Simulation summary

low-density non-crystalline InGaZnO4 (mass density 5.53 g/cm³), O atom (neighbours Ga at 1.83 Å (which has 4 O), Ga at 1.92 Å (4 O), In at 2.06 Å (5 O); 1.38 Å from the defect) at an O vacancy (charge +2; the missing O was bonded to 1 In, 2 Ga and 1 Zn; nearest metals Ga at 2.1 Å, Ga at 2.2 Å, In at 2.5 Å, Zn at 2.8 Å and Ga at 3.7 Å), 1 eV broadening, energies calibrated against the measured ZnO peak; r²SCAN with a full core hole (remark: not checked against measurements; a learned potential made the glass); oxygen K-edge photoabsorption cross section at peak 1 of 5: 1.04 Mb; O K-edge XAS peak cross-section (peak 2 of 5): 0.82 Mb; maximum cross-section of the 3rd of 5 peaks in the O K-edge absorption spectrum: 0.63 Mb; O K-edge absorption cross section at the 4th of 5 peaks: 0.53 Mb; O K-edge absorption cross section at the 5th of 5 peaks: 0.52 Mb